Calculated properties

Within r²SCAN+rVV10, Ca on Mg's site in Mg3CdTe4 [P-43m] (an ordered alloy) is found to have a Bader charge on Ca for defect charge state q = 0 of 1.46 e.